First-principles data

At the PBEsol on rescaled r2SCAN geometries level, an I interstitial (I_i) in Al [Fm-3m, #225] (host Al forced off its site and replaced there by I, exposed to 1 bar HI + 1 bar H2, compound formation suppressed) (remark: not checked against measurements; the small cell strains the interstitial, raising its energy) shows a log10 of the solubility in I atoms per host atom (100 °C) of -76.0, a log10 of the solubility in I atoms per host atom (400 °C) of -43.8 and a log10 of the solubility in I atoms per host atom (800 °C) of -28.8.
According to RPBE on rescaled r2SCAN geometries, an I interstitial (I_i) in Al1 Os1 [Pm-3m, #221] (host Al forced off its site and replaced there by I, exposed to 1 bar I2 gas, compound formation suppressed) (remark: not checked against measurements; the lowest interstitial has a host atom off its site, which may take a high barrier to reach; the small cell strains the interstitial, raising its energy) has a log10 of the solubility in I atoms per host atom (100 °C) of -142.4, a log10 of the solubility in I atoms per host atom (400 °C) of -81.0 and a log10 of the solubility in I atoms per host atom (800 °C) of -52.4.